formula & method & remark & rate per path of hopping in the easiest direction (25 °C) [s⁻¹] & rate per path of hopping in the easiest direction (100 °C) [s⁻¹] & rate per path of hopping in the easiest direction (250 °C) [s⁻¹] & rate per path of hopping in the easiest direction (400 °C) [s⁻¹] \\
\hline
single Mo adatom on a 1-ML pseudomorphic Re overlayer on Ru(0001) & transition-state theory on r2SCAN+rVV10 & not checked against measurements; the added element's arrangement is assumed & 22000 & 930000 & 6.8e+07 & 7.4e+08 \\